First-principles data

When In2AlN3 [P3m1] (-1% uniaxial strain along [0001]) is calculated with GGA-PBEsol, the strain-induced change in total energy is 1.228 meV/atom and the stress along the uniaxial loading direction (positive for tension) is -2.653 GPa. When monoclinic S3Zr [P2_1/m] ([100] axis strained uniaxially by +1.5%) is calculated with GFN1-xTB (tight binding) (remark: doubtful: it relaxed to a cell whose proportions differ from the given one's by over 8%), the strain-induced change in total energy is 1.203 meV/atom and the stress along the uniaxial loading direction (positive for tension) is 1.306 GPa. We ran GFN1-xTB (tight binding) on orthorhombic ordered In0.25Al0.75P0.75As0.25 [Pmm2] (+1.5% biaxial strain in (001), no Poisson relaxation) and found that its strain-induced change in total energy is 4.689 meV/atom and its avg. in-plane stress (+ = tension) is 2.144 GPa. When Ga2AlBN4 [P-42m] (+1.5% biaxial strain in the (001) plane, other dimensions held) is calculated with PET-OMAD-S (machine-learned potential), the strain-induced change in total energy is 6.690 meV/atom and the avg. in-plane stress (+ = tension) is 7.210 GPa.